Computed values

Calculations on YInTeSe in R3m with SevenNet-l3i5 (machine-learned potential) (remark: without LO-TO splitting) yield a highest phonon wavenumber at q = 0 (without LO–TO splitting) of 147 1/cm.
With optB88-vdW, we obtain for MnNiAs<sub>2</sub> in P-3m1 ((0001) biaxial strain, ε = -1.2%) (remark: not the ground state) a net spin moment of 0.57 μB/atom.